Computed values

Formula, System, Theory, Remark, Principal ¹³⁹La hyperfine value (smallest in size) [MHz], Principal ¹³⁹La hyperfine value (middle in size) [MHz], Principal ¹³⁹La hyperfine value (largest in size) [MHz]
hexagonal La2O3, "Y_{La}–Y_{La} complex, charge +1, spin 1/2, about Cs symmetry, nucleus: La with 7 O at 2.36 to 2.69 Å, 2.64 Å from the atom with the most spin", HSE06, the isotropic part lacks core polarization, -13.5, -14.2, -17.3